Simulation summary

Calculations on methanesulfonic acid adsorbed on amorphous Si3N4, surface groups: 4.3 NH2/nm² + 4.3 NH/nm² (surface cell area 1.16 nm²) with r²SCAN+rVV10 (remark: one patch of a glass that a learned potential made; the slab has a lower form) yield a minimum interatomic distance between H of the adsorbed molecule and N of the substrate surface of 1.52 angstrom, a minimum interatomic distance between O of the adsorbed molecule and H of the substrate surface of 2.10 angstrom, a largest O-H bond stretch on adsorption of 11 % and an adsorbate net charge from Bader analysis of -0.13 e.